First-principles data

We ran optB88-vdW on tetragonal RhO2 (P4_2/mnm) and found that its electronic DOS in a window of about ±0.4 eV centered on the Fermi energy is 0.577 states/eV per atom.
When V_Mo^{0} (site 2 of 2) in hexagonal MoN (P6_3/mmc) (32-atom host supercell) is calculated with DFT (r2SCAN), the electronic DOS in a window of about ±0.4 eV centered on the Fermi energy is 0.378 states/eV per atom.
We ran DFT (PBE) on V_B^{0} in orthorhombic MoB4 (Immm) (25-atom host supercell) (remark: doubtful: the average over energy may be far from the value at the Fermi level itself, and can even change the other way) and found that its electronic DOS in a window of about ±0.4 eV centered on the Fermi energy is 0.237 states/eV per atom.
We ran DFT (PBEsol) on V_N^{0} in tetragonal Zr2CN (P4/mmm) (32-atom host supercell) and found that its electronic DOS in a window of about ±0.4 eV centered on the Fermi energy is 0.248 states/eV per atom.
When P_Si (next to 4 Sn) in rhombohedral ordered Si0.5Sn0.5 (R3m) (dopant: P, 25%) is calculated with MS2, the electronic DOS in a window of about ±0.4 eV centered on the Fermi energy is 0.169 states/eV per atom.
We ran vdW-DF-cx on Pb_Hf in rhombohedral HfZrCN (R3m) (1 of 7 replaced) and found that its electronic DOS in a window of about ±0.4 eV centered on the Fermi energy is 0.246 states/eV per atom.
When tetragonal NiPd (P4mm) is calculated with DFT (LDA), the electronic DOS in a window of about ±0.4 eV centered on the Fermi energy is 1.515 states/eV per atom and the largest local spin magnetic moment μ_spin is 0.774 Bohr magnetons.
When V_Mn^{0} in tetragonal CaMnCoP2 (I-4m2) (25-atom host supercell) is calculated with MS2, the electronic DOS in a window of about ±0.4 eV centered on the Fermi energy is 0.481 states/eV per atom.
When rhombohedral HfZrCO (R3m) is calculated with DFT (r2SCAN), the electronic DOS in a window of about ±0.4 eV centered on the Fermi energy is 0.278 states/eV per atom.
When H_O (next to 4 Co) in orthorhombic CaCo2O4 (Cmcm) (1 of 24 replaced) is calculated with DFT (r2SCAN), the electronic DOS in a window of about ±0.4 eV centered on the Fermi energy is 0.162 states/eV per atom.
We ran WC on Al_Si (next to 4 Ge) in tetragonal Si3CGe2 (I-4m2) (dopant: Al, 6.67%) and found that its electronic DOS in a window of about ±0.4 eV centered on the Fermi energy is 0.183 states/eV per atom.
When SnC (C2/m) is calculated with DFT (PBE), the electronic DOS in a window of about ±0.4 eV centered on the Fermi energy is 0.147 states/eV per atom.